Computed values

crystal, space group, method, bulk modulus B0 [GPa]
CaAgMgSi2, I-4m2, HISS, 68
KCaClBr2, Cmcm, PET-OMat-S (machine-learned potential), 18
CsSbSTe, R3m, LDA, 38
Y6C2NO3, C2/m, SevenNet-0 (machine-learned potential), 139